DFT results

DFT (r2SCAN) run on La2PdAs2 in P63/mmc finished: shear modulus G = 42 GPa, elastic modulus (E) = 108 GPa
DFT (r2SCAN) run on Dy2MgSi2 in P4/mbm finished: shear modulus G = 66 GPa, elastic modulus (E) = 156 GPa